First-principles data

OFR2 run on PtNi3Al4 (Im-3m) finished: E_f = -0.7 eV atom⁻¹
PET-OMat-S (machine-learned potential) run on CdSnSTe (#160) finished: speed of sound (shear waves, polycrystal) = 1.393 km s⁻¹, θD^el = 155.8 K
PET-OMAD-S (machine-learned potential) run on CsKBi3 (Fmmm) finished: E_f = -0.3 eV atom⁻¹
PET-OMat-S (machine-learned potential) run on Zn2Si2P3Sb (C2) finished: K0 = 72 GPa
HSE06 hybrid DFT run on Sc2FeGa4Sn2 (#139) finished: E_f = -0.3 eV atom⁻¹
DFT (PBEsol) run on InScZnO4 (#160) finished: ρ_calc = 5.442 g cm⁻³, average nearest-neighbor distance = 2.029 angstrom, a-axis lattice constant = 3.401 angstrom, length of lattice vector c = 26.43 angstrom, mean distance between the scandium site and the 5 closest atoms = 2.024 angstrom
PET-OMat-S (machine-learned potential) run on Fe2Pd2Ni3 (#12), +1.6% biaxial strain in the (001) plane, other dimensions held finished: strain energy per atom = 3.814 meV atom⁻¹, mean in-plane stress σ∥ (positive = tensile) = -0.159 GPa
WC run on Pt3Ni (#123), -0.8% uniaxial strain along [001] finished: total magnetic moment per atom = 0.3 μB/atom